DFT results

Rh-on-Rh(111) thermal ALD with Rh(C2H4)2(acac) dosed first, O2 second and CH3OH third, doses: 10 Pa for 2 s then 100 Pa for 10 s then 100 Pa for 10 s, with 5 s purges, acac: acetylacetonate / a mean-field microkinetic model on r2SCAN+rVV10//rev-vdW-DF2 (worse than guessing on published processes) (remark: this model missed its lab check; depends on steps whose barriers are unknown; the model has no sink for the precursor's carbon, so any that stays limits growth; the slab's lower magnetic state isn't used; self-limited growth, with solid C favoured) / net growth per cycle (GPC) of Rh at 100 °C 0.17 atoms/nm² / net growth per cycle (GPC) of Rh at 200 °C 1.2 atoms/nm²